First-principles data

Calculations on Zr2SSe2Te (space group Cm) with r2SCAN+D3(BJ) yield a smallest first-neighbour distance of zirconium of 2.563 Å and a longest Zr bond length in the first coordination shell of 2.904 Å.

Calculations on Ba2YZrO6 (space group C2/m, No. 12) with DFT (r2SCAN) yield a smallest first-neighbour distance of zirconium of 2.097 Å and a longest Zr bond length in the first coordination shell of 2.100 Å.